First-principles data

We ran SCAN+rVV10 on the (110) surface plane of Ru-Ir compound RuIr₄ (I4/m) (12.8 Å film) (remark: doubtful: it includes the strain energy of another functional's geometry) and found that its surface energy σ is 3.93 J/m2.
When the (010) surface of Ag2Cu3In (Cm) (6.1 Å film) is calculated with optB88-vdW (remark: doubtful: it includes the strain energy of another functional's geometry), the surface energy σ is 1.21 J/m2.
When the (110) surface plane of ZrTa₂NbN₄ (zirconium tantalum niobium nitride) (P4mm) (8.8 Å film) is calculated with HSE06 (remark: doubtful: it includes the strain energy of another functional's geometry), the surface energy σ is 1.30 J/m2.
When the (110) surface plane of Pb₄CdS₅ (lead cadmium sulfide) (I4) (19.4 Å film) is calculated with PBEsol, the surface energy σ is 0.33 J/m2.
We ran LDA on the (112̄0) surface plane of InHf₄C₂Sb (P6̄m2) (5.0 Å film) (remark: doubtful: it includes the strain energy of another functional's geometry) and found that its surface energy σ is 2.38 J/m2.
When the (100) surface plane of ordered MgS₀.₈Se₀.₂ (I4/mmm) (7.4 Å film) is calculated with LDA, the surface energy σ is 0.98 J/m2.
We ran MACE-MPA-0 (machine-learned potential) on the (100) surface plane of Zr₂MoN₃ (zirconium molybdenum nitride) (C2/m) (11.4 Å film) and found that its surface energy σ is 1.72 J/m2.
When the (100) surface of AuInTe2 (P21) (20.5 Å film) is calculated with LDA (VWN) (remark: doubtful: it includes the strain energy of another functional's geometry), the surface energy σ is 0.17 J/m2.
We ran LDA on the (0001) surface of Co3Al4 (R-3m) (6.4 Å film) (remark: doubtful: it includes the strain energy of another functional's geometry) and found that its surface energy σ is 2.06 J/m2.
We ran SOGGA on the (100) surface plane of AgSn₄Sb₅ (silver tin antimonide) (I4/mmm) (8.5 Å film) (remark: doubtful: it includes the strain energy of another functional's geometry) and found that its surface energy σ is 0.51 J/m2.
We ran r²SCAN on the (110) surface plane of RbCs₂AsF₆ (Fm3̄m) (10.0 Å film) and found that its surface energy σ is 0.27 J/m2.
We ran PBEsol on the (010) surface plane of ordered W₀.₅Mo₀.₅ (Cmme) (6.7 Å film) and found that its surface energy σ is 3.42 J/m2.
We ran HSE06 on the (112̄0) surface plane of CdSnO₃ (cadmium tin oxide) (R3c) (8.3 Å film) and found that its surface energy σ is 1.20 J/m2.
When the (110) surface of MgZrIrAl (F-43m) (4.5 Å film) is calculated with LDA (remark: doubtful: it includes the strain energy of another functional's geometry), the surface energy σ is 1.57 J/m2.
When the (101) surface of Ir2PdGa3 (P4/mmm) (14.0 Å film) is calculated with r2SCAN+SOC (remark: doubtful: it includes the strain energy of another functional's geometry), the surface energy σ is 1.74 J/m2.
We ran r²SCAN on the (100) surface of avogadrite (KBF4) (Pnma) (4.3 Å film) and found that its surface energy σ is 0.19 J/m2.
When the (110) surface plane of CrB-type YGe (11.8 Å film) is calculated with HSE06 (remark: doubtful: it includes the strain energy of another functional's geometry), the surface energy σ is 1.62 J/m2.
When the (010) surface plane of LaRhSi₂ (lanthanum rhodium silicide) (P2₁/m) (8.2 Å film) is calculated with HSE06 (remark: doubtful: it includes the strain energy of another functional's geometry), the surface energy σ is 1.30 J/m2.
We ran HSE12s on the (101̄0) surface plane of ZrTaAlC (zirconium tantalum aluminum carbide) (P6₃mc) (13.7 Å film) (remark: doubtful: it includes the strain energy of another functional's geometry) and found that its surface energy σ is 2.92 J/m2.
We ran MACE-MPA-0 (machine-learned potential) on the (100) surface plane of Zr₈N₃O₂ (C2/m) (15.6 Å film) and found that its surface energy σ is 1.47 J/m2.
We ran PBEsol on the (101̄0) surface plane of W-Ni compound WNi₂ (P6/mmm) (7.0 Å film) and found that its surface energy σ is 3.07 J/m2.
We ran SG4 on the (112̄0) surface plane of ordered Rb₀.₅K₀.₅AgTe (P3̄m1) (9.5 Å film) (remark: doubtful: it includes the strain energy of another functional's geometry) and found that its surface energy σ is 0.32 J/m2.
When the (100) surface plane of Sr₃Al₂SnGe (strontium aluminum tin germanide) (Imm2) (8.7 Å film) is calculated with r2SCAN+D3(BJ)-ATM, the surface energy σ is 0.96 J/m2.
We ran PBEsol on the (010) surface plane of Cu-In compound CuIn₃ (P2₁/m) (15.8 Å film) and found that its surface energy σ is 0.73 J/m2.